DFT results

ZrSiO4 [No. 65] | DFT-LDA | computed band gap 1.47 eV; vs experimental value: ZrSiO4 (amorphous): band gap = 6.0 eV
Li4MnCo3O8 [No. 166], -3% (0001) biaxial strain, out-of-plane dimension fixed | GGA-PBE | computed band gap 0.00 eV